| crystal | space group | system | functional | remark | result |
|---|---|---|---|---|---|
| tetragonal hafnium oxide | - | Co interstitial defect | r2SCAN meta-GGA | a lower state may be missing | number of unpaired electrons in the +7 charge state 2; number of unpaired electrons in the +6 charge state 1; number of unpaired electrons in the +5 charge state 0.0; number of unpaired electrons in the +3 charge state 0.0; number of unpaired electrons in the +2 charge state 3; number of unpaired electrons in the +1 charge state 2 |
| tetragonal perovskite barium titanate | - | Ag incorporated on the Ti sublattice | r2SCAN meta-GGA | the perfect host is probably unstable at 0 K; the spin is unsure | number of unpaired electrons in the +1 charge state 0.0; number of unpaired electrons in the 0 charge state 1; number of unpaired electrons in the -2 charge state 1; number of unpaired electrons in the -3 charge state 0.0; Ag local moment for q = 0 (PAW sphere) 0.28 μB; Ag local moment for q = -2 (PAW sphere) 0.47 μB |
| ZrSiO4 (zirconium silicate) | I41/amd | Ni interstitial defect | r2SCAN meta-GGA | a lower state may be missing | number of unpaired electrons in the +3 charge state 1; number of unpaired electrons in the +2 charge state 2; number of unpaired electrons in the +1 charge state 1; number of unpaired electrons in the 0 charge state 0.0; number of unpaired electrons in the -2 charge state 0.0; Ni local moment for q = +3 (PAW sphere) 0.84 μB |